SevenNet-l3i5 (machine-learned potential) predicts that Ti3Cu4Al2 (P-3m1, no. 164) has a G_VRH of 35.96 GPa, a modulus of elasticity (Hill average) of 98.81 GPa, an elastic modulus C11 of 189.9 GPa, an elastic modulus C12 of 106.1 GPa, an elastic modulus C13 of 87.53 GPa and an elastic modulus C33 of 233.6 GPa.

PET-OMat-S+D3(BJ) (machine-learned potential) gives ZnHg2Se3 (P1, no. 1) (remark: doubtful: the cell and its end members may not have kept one structure) a ΔH_mix relative to HgSe (P3221) and ZnSe (P3221) of 21.62 meV/atom.

r2SCAN+rVV10 predicts that Fr2Na3Br5 (C2/m, no. 12) has a mean atomic volume of 35.1 Å^3/atom.

vdW-DF-cx predicts that a (110)-oriented surface of W3Cr (Fm-3m, no. 225) (6.5 Å thick layer) (remark: doubtful) has an average DOS within approximately ±0.2 eV of the Fermi level of 0.960 states/eV per atom.

MS1 predicts that Sr at the K position (next to 3 Bi and 6 K) in RbK2Bi (P-6m2, no. 187) (1 out of 12) (remark: doubtful: it includes the strain energy of another functional's geometry) has a substitution energy E_sub of -0.28 eV.

r2SCAN+SOC predicts that Au substituting for Pd (next to 4 Ag and 8 Pd) in HfPd6Ag (P4/mmm) (1 in 24) has an average DOS within approximately ±0.4 eV of the Fermi level of 0.689 states/eV per atom.

PBEsol gives Sc at the Hf position in HfAuCu4 (F-43m, no. 216) (1 out of 4) an average DOS within approximately ±0.4 eV of the Fermi level of 0.450 states/eV per atom.

PBEsol gives Ti6NbBi (Amm2) a formation enthalpy of -0.06 eV atom⁻¹.

HSE06 gives a (010)-oriented surface of Hf2WTiO8 (Immm, no. 71) (10.0 Å thick layer) (remark: doubtful: it includes the strain energy of another functional's geometry) an E_surf of 1.17 J/m².

HSE06 predicts that a (010)-oriented surface of CdHg2S3 (Cc, no. 9) (18.6 Å thick layer) has a calculated minimum vertical band gap of 1.322 eV.

HSE06 predicts that W at the Hf position in HfTe3 (hafnium tritelluride) (P21/m, no. 11) (1 out of 8) has an average DOS within approximately ±0.4 eV of the Fermi level of 0.226 states/eV per atom.

LDA predicts that Zr4AlC2Sb (P-6m2, no. 187) (remark: doubtful: it includes the strain energy of another functional's geometry) has a formation enthalpy of -0.79 eV atom⁻¹.

r2SCAN gives PtNi2B (Cmcm) a lattice constant a of 2.834 Å, a lattice constant b of 8.366 Å, a c of 7.043 Å, a density of 12.86 g/cc, a mean NN distance of 2.065 Å and an average distance between Pt and its 15 nearest neighbours of 2.624 Å.

PBEsol predicts that a neutral interstitial H atom in Mg3MnN3 (P-3, no. 147) (42-atom host supercell) has a cell spin magnetic moment of 1 Bohr magnetons and a max. atomic spin moment m_s of 1.744 Bohr magnetons.

PBEsol+D3(BJ) gives a 2D sheet of 2H-tin disulfide (P-3m1, no. 164) (3 layers thick) a harmonic mean of the directional hole effective masses of 0.664 m₀.

PBEsol predicts that a (010)-oriented surface of Nb8Ir (Fmmm, no. 69) (9.7 Å thick layer) has an E_vac − E_F of 4.01 eV.

HSE06 gives a (001)-oriented surface of V3SiC (Pnma, no. 62) (22.2 Å thick layer) (remark: doubtful: it includes the strain energy of another functional's geometry) an E_surf of 2.87 J/m².

PBEsol predicts that a (10-11)-oriented surface of Co3Cu2 (R-3m, no. 166) (6.4 Å thick layer) has an average DOS within approximately ±0.2 eV of the Fermi level of 1.013 states/eV per atom, a spin polarization near the Fermi level of -68.96 % and a max. atomic spin moment m_s of 1.820 Bohr magnetons.

HSE06 predicts that a (11-20)-oriented surface of CoCu3Al6 (P3m1, no. 156) (4.1 Å thick layer) has a calculated E_gap of 0.00 eV.

HSE06 predicts that a (101)-oriented surface of Ti3Nb2Ru5 (P4/mmm, no. 123) (12.0 Å thick layer) has a calculated E_gap of 0.00 eV.

PBEsol predicts that a (001)-oriented surface of ScNiP (Pnma, no. 62) (14.0 Å thick layer) has an E_surf of 2.18 J/m².

PBEsol predicts that a (110)-oriented surface of Ru4RhPt3 (P4mm, no. 99) (3.8 Å thick layer) has an E_surf of 2.82 J/m².

r2SCAN predicts that a (110)-oriented surface of MgSc3Ni2 (P4/mmm, no. 123) (4.4 Å thick layer) has a mean NN distance of 2.531 Å, a vertical distance between the film's topmost and bottommost nuclei of 2.308 Å and a min. internuclear distance of 2.423 Å.

r2SCAN+SOC predicts that the (010) surface of Sr2ZnPBi (P21/m) (8.9 Å film) has a valence band maximum below the vacuum level of 3.96 eV.